| Crystal | Space group | Case | Theory | Result |
|---|---|---|---|---|
| monoclinic Sc2YGa3N6 | Cm, #8 | - | PBE0+D3(BJ) | calculated minimum direct band gap 2.677 eV |
| ScNbO4 | Cmmm | +3% uniaxial strain along [010], other dimensions held | PBE | nearest-neighbor distance averaged over all atoms 2.015 Å; smallest first-neighbour distance of oxygen 1.976 Å; longest O bond length in the first coordination shell 2.259 Å |